Calculated properties

oxygen vacancy (V_O) close to the interface between amorphous Al2O3 and amorphous InGaZnO4, 6.4 Å deep in a-InGaZnO4, measured from interface 1 / HISS (remark: one site in one model; shallow levels aren't counted; the defect moves or rebonds away from this site; a lower structure may be missing) / stable charge with the Fermi level at the VBM of amorphous InGaZnO4: 2 e / stable charge with the Fermi level at the CBM of amorphous InGaZnO4: 0.00 e
O vacancy with 2 added Cl atoms near the amorphous SiO2/amorphous InGaZnO4 interface, 0.8 Å deep in a-InGaZnO4, measured from interface 1 / TASK (remark: one site in one model; shallow levels aren't counted; includes a wider rearrangement of the stack) / stable charge with the Fermi level at the VBM of amorphous InGaZnO4: 1 e / stable charge with the Fermi level at the CBM of amorphous InGaZnO4: 0.00 e